At the r2SCAN molecular dynamics level, the recoil ejection of Hf from the surface of (-111) surface of monoclinic HfO2, originally clean, then F-substituted (O replaced by 2 F, 3.1 per nm²) (kick along the outward normal to the Hf atom, which has 4 Hf-O and 3 Hf-F bonds to the surface and lies 1.78 Å below the highest atom, 1.31 nm² cell at 0 K, one trajectory after a recoil of 23.71 eV, the departing fragment being the kicked atoms with any ligands that hung on them, less any that have broken away) shows a decelerating force on the departing fragment at 10.21 fs of 6.67 eV/Å, a decelerating force on the departing fragment at 21.79 fs of 7.54 eV/Å, a decelerating force on the departing fragment at 34.71 fs of 7.41 eV/Å, a decelerating force on the departing fragment at 46.87 fs of 7.74 eV/Å, a decelerating force on the departing fragment at 63.83 fs of 7.14 eV/Å and a decelerating force on the departing fragment at 85.08 fs of 6.29 eV/Å.